Calculated properties

r2SCAN molecular dynamics gives the recoil ejection of SiO3 from the surface of initially bare β-Si3N4(10-10), then modified (2 N replaced by 3 O: 6.0 per nm²) (kick along the outward normal to the group SiO3 as a whole with ligands that it shared with its neighbours, which has 1 Si-O and 3 O-Si bonds to the surface and whose Si lies 2.42 Å below the highest atom, 1.32 nm² cell at 0 K, one trajectory after a recoil of 29.67 eV, the departing fragment being the kicked atoms with any ligands that hung on them, less any that have broken away) an E_⊥ of the departing fragment at 6.35 fs of 25.30 eV, an E_⊥ of the departing fragment at 13.17 fs of 19.37 eV, an E_⊥ of the departing fragment at 20.13 fs of 14.78 eV, an E_⊥ of the departing fragment at 29.11 fs of 10.78 eV, an E_⊥ of the departing fragment at 39.53 fs of 7.26 eV and an E_⊥ of the departing fragment at 53.08 fs of 3.64 eV. RPBE//r2SCAN+rVV10 predicts that the etch step (*Si)(*SiH)2SiH + H2O(g) + H2O(g) → (*SiH)2SiH(OH) + *SiH + H2O(g) (H2O breaking the Si-Si back bond, with a second H2O as the proton's relay) on Si(110) with a monolayer of H (one on each outermost Si atom) (1.25 nm² cell) (remark: r2SCAN+rVV10 missed its lab check on barriers; a higher saddle may lie on the way; a lower path may exist; the saddle covers only a later part of the step) has an activation energy E_a with respect to the adsorbed reactant state of 2.10 eV and a saddle-point energy relative to the separated-reactant asymptote of 2.03 eV. DD-RSH-CAM gives a Sr atom occupying an Al lattice site in ordered In0.5Al0.5P (#115) (remark: this method missed its lab check) a (0/-1) acceptor level above the valence band of 0.46 eV and a (0/-1) acceptor level below the conduction band of 1.92 eV. r2SCAN on HSE06 geometries predicts that an Y atom occupying a Hf lattice site complexed with a N atom occupying an O lattice site in monoclinic HfO2 (charge -1, spin 1/2, on the O site with 4 Hf at a mean 2.20 Å, about C1 symmetry, nucleus: Hf with 6 O at 2.06 to 2.24 Å and 1 N at 2.22 Å, 2.22 Å from the atom with the most spin) (remark: this charge is never the stable one; the isotropic part lacks core polarization) has a ¹⁷⁷Hf Fermi contact hyperfine interaction of -20.6 MHz and an axial part (A∥ − A_iso)/2 of the ¹⁷⁷Hf hyperfine tensor of -1.03 MHz. DFT (r2SCAN) predicts that an O atom (bonded to 3 In; 2.70 Å from the defect) (the lower in shift of 2 such) at an O vacancy with one H 2.1 Å away (charge -1; as H on metal; the missing O was bonded to 3 In and 1 Zn; the metals nearest to the vacant site are In at 1.6 Å, In at 1.8 Å, Zn at 2.4 Å, In at 2.8 Å and In at 3.5 Å) in amorphous indium gallium zinc oxide with an atomic ratio of In:Ga:Zn = 10:1:1 (remark: not checked against measurements; a learned potential made the glass; it may ionize in a larger cell; metals trap two of the electrons, and in HSE06 such forms are almost never as stable as charge +1; without the cell's charged background, about 0.2 eV higher per unit of positive charge; with the core hole its sign may differ) has an O 1s binding energy shift in the initial-state approximation, relative to the O mean in the pristine film of -0.45 eV and an O 1s binding energy shift in the initial-state approximation, relative to the same atom without the defect of -0.22 eV. r2SCAN+rVV10 + harmonic transition-state theory on rescaled r2SCAN geometries and vibrations gives Cl hopping between interstitial positions in W (#223) (under 1 bar each of HCl and H2, as if the solution stayed dilute and no compound formed) (remark: not checked against measurements) a log₁₀[Φ/(atoms m⁻¹ s⁻¹)] at 100 °C of -93.8, a log₁₀[Φ/(atoms m⁻¹ s⁻¹)] at 400 °C of -44.3 and a log₁₀[Φ/(atoms m⁻¹ s⁻¹)] at 800 °C of -21.3. PBEsol + harmonic transition-state theory on rescaled r2SCAN geometries and vibrations predicts that F hopping between interstitial positions in WC (#187) (on the way F takes a site of C and pushes that atom out, in the slowest direction, within the (001) plane) (remark: not checked against measurements; a lower path may have been missed; most of the impurity would be trapped at vacancies, so a measured diffusivity would be lower) has a log10 of the diffusion coefficient in m²/s at 100 °C of -50.7, a log10 of the diffusion coefficient in m²/s at 400 °C of -30.6, a log10 of the diffusion coefficient in m²/s at 800 °C of -21.3, a diffusion activation energy Q (from the slope of the Arrhenius plot at 400 °C) of 3.33 eV and a log₁₀ of the diffusivity prefactor in m²/s at 400 °C of -5.7. binary-encounter-Bethe (BEB) theory on Hartree-Fock orbitals with an ωB97M-V threshold gives gaseous VEt3(OH) (name: triethyl(hydroxo)vanadium) (remark: not checked against measurements) a total ionization cross section at an incident electron energy of 50 eV of 20.4 Å², a total ionization cross section at an incident electron energy of 70 eV of 21.9 Å², a total ionization cross section at an incident electron energy of 100 eV of 21.6 Å², a total ionization cross section at an incident electron energy of 200 eV of 17.5 Å², a total ionization cross section at an incident electron energy of 500 eV of 10.4 Å² and a total ionization cross section at an incident electron energy of 1000 eV of 6.34 Å².